Simulation summary

| Formula | Space group | Case | Method | Remark | Result |
|---|---|---|---|---|---|
| (11-20) CsClF$_{6}$ surface | R-3 | t$_{film}$ = 11.8 Å | DFT-LDA | - | surface energy γ 0.18 J m-2 |
| YScTa2Ir4SbP3 | Pm | - | DFT (r2SCAN) | - | alloy formation enthalpy from the Pm parent compounds YScTa$_{2}$Ir$_{4}$Sb$_{4}$ and YScTa$_{2}$Ir$_{4}$P$_{4}$ 23.56 meV atom⁻¹ |
| Ba2SrCa | F-43m | (110) surface, 13.3 Å film | hybrid DFT (HSE06) | - | calculated energy gap 0.00 eV |
| NbW | - | (111)-oriented film, ~7 Å thick, outermost Nb replaced by V | AM05 | - | DOS near E$_{F}$ (about ±0.2 eV) 1.318 states/eV per atom; spin polarisation of the electronic states near the Fermi level -15.45 %; max. atomic spin moment m$_{s}$ 0.848 μ_B |
| WCr | Pm-3m | (110) surface, 10.6 Å film | PET-OMat-S (machine-learned potential) | - | surface energy γ 3.22 J m-2 |
| K$_{3}$BiO$_{4}$ | P-1 | neutral vacancy on the O sublattice (site 1 of 4), relative to the pure elements, supercell of 32 atoms | DFT (r2SCAN) | - | defect formation energy 1.57 eV |
| ordered Hf$_{0.75}$Ti$_{0.25}$SSe | Cm | two-dimensional crystal, layer number N = 1 | r2SCAN+D3(BJ) | - | cleaving energy 0.36 J m-2 |
| Mg2Zn2Al | P4/mbm | - | DFT (r2SCAN) | - | cell volume per atom 18.1 Å³/atom |
| FeC6Sn2N6 | P-3 | sheet, 2 layers | rVV10 | - | cleaving energy 0.57 J m-2 |
| Sc$_{2}$CS | P6$_{3}$/mmc | - | DFT (r2SCAN) | - | a 3.448 Å; c-axis lattice parameter 11.93 Å |
| Hf$_{2}$TiSe$_{6}$ | - | two-dimensional crystal | HISS | - | conduction band minimum below the vacuum level 5.00 eV |
| (101) V$_{3}$Mo$_{2}$Rh surface | P4/mmm | t$_{film}$ = 8.6 Å | PET-OMat-S (machine-learned potential) | - | surface energy γ 2.67 J m-2 |
| Ca$_{2}$Mg$_{3}$La | P4/mmm | neutral Mg on the La site, relative to the pure elements, supercell of 72 atoms | r2SCAN+D3(BJ) | - | defect formation energy 0.36 eV |
| Sr$_{2}$Bi$_{2}$O$_{5}$ | P2$_{1}$/m | Ge incorporated on the Bi sublattice (site 2 of 2), 1 out of 8 | r2SCAN+D3(BJ)-ATM | doubtful: it includes the strain energy of another functional's geometry | substitutional energy -0.50 eV |
| Hf$_{5}$Co$_{4}$Zn | P4/mmm | - | HISS | - | DOS near E$_{F}$ (about ±0.2 eV) 0.273 states/eV per atom; spin polarisation of the electronic states near the Fermi level 73.50 %; max. atomic spin moment m$_{s}$ 1.717 μ_B |
| cadmium iodide | - | two-dimensional crystal | mBEEF | - | conduction band minimum below the vacuum level 3.93 eV |
| InGa$_{3}$Al$_{2}$N$_{6}$ | Pmm2 | C incorporated on the N sublattice (site 2 of 4), 1 out of 12 | DFT (r2SCAN) | doubtful: the moment doesn't fit the electron count, so bands are partly filled on this k-mesh | total spin moment per cell 0.874 μ_B; max. atomic spin moment m$_{s}$ 0.297 μ_B |
| (001) TiCoP surface | Pnma | t$_{film}$ = 6.8 Å | PET-OMAD-S (machine-learned potential) | - | surface energy γ 2.74 J m-2 |
| Ni2MoGe3 | Pmc21 | Bi substituting for Ge (next to 4 Mo and 2 Ni), 1 in 12 | r2SCAN+SOC | - | DOS near E$_{F}$ (about ±0.4 eV) 0.339 states/eV per atom |
| ordered GeS$_{1.5}$Se$_{0.5}$ | Cm | - | HSE06+D3(BJ) | - | calculated largest E$_{g}$ near the Fermi energy 2.686 eV; calculated HOMO-LUMO energy gap ΔE$_{HL}$ 2.686 eV |
| KLi$_{2}$AgI$_{4}$ | Aem2 | - | hybrid DFT (HSE06) | doubtful | hole effective mass (harmonic mean over directions) 2.439 m₀ |
| (11-20) YInSe$_{2}$ surface | R3m | t$_{film}$ = 8.1 Å | HISS | - | calculated energy gap 2.24 eV |
| SrMnPdAs2 | I-4m2 | (100) surface, 4.2 Å film | LDA+SOC | - | E$_{vac}$ − E$_{VBM}$ 4.67 eV |
| (010) Cd$_{2}$ZnSe$_{3}$ surface | Imm2 | t$_{film}$ = 12.6 Å | DFT (r2SCAN) | - | E$_{vac}$ − E$_{VBM}$ 5.87 eV |